Within r2SCAN, Sc4O3N (R-3m) is found to have an E_f of -2.94 eV/atom.